{"formula": "HfZrSnSe₆ (hafnium zirconium tin selenide)", "sg": "No. 149", "case": "(0001)-plane biaxial strain: -1.5%", "xc": "rVV10", "wavenumber of the lowest-lying optical phonon at the Brillouin zone centre (negative if imaginary) [cm^-1]": 32.48}
{"formula": "ReRhCoSi (rhenium rhodium cobalt silicide)", "sg": "No. 216", "case": "at the lattice parameters of MnRhCoSi", "xc": "MACE-MPA-0 (machine-learned potential)", "wavenumber of the lowest-lying optical phonon at the Brillouin zone centre (negative if imaginary) [cm^-1]": 57.79}
{"formula": "Ba2LuFeO6", "sg": "Fm-3m", "xc": "HSE06 hybrid DFT", "remark": "not the ground state", "wavenumber of the lowest-lying optical phonon at the Brillouin zone centre (negative if imaginary) [cm^-1]": 120.3}
{"formula": "intermetallic Ti₃Pd", "sg": "No. 223", "xc": "DFT (PBEsol)", "wavenumber of the lowest-lying optical phonon at the Brillouin zone centre (negative if imaginary) [cm^-1]": 136.8}